Task: estimate the MACE-MPA-0 (machine-learned potential) result for CO8Si3 (P1).
Answer: lowest optical phonon at the zone centre (negative if imaginary) 95.81 cm⁻¹

Q: What does DFT-PBEsol give for ordered SrHf0.5Ti0.5O3 (P4mm)?
A: The hole mass (harmonic mean over directions) is 1.241 m_e.

Task: estimate the DFT-PBEsol result for Cu3Zn (Pmmm).
Answer: volume 12 Å³ per atom

Q: What does DFT-r2SCAN give for Al2LaO6Y (P4/mmm) (sheared by +1.5% between the [110] and [001] axes)?
A: The mean electron mass is 0.52 electron masses.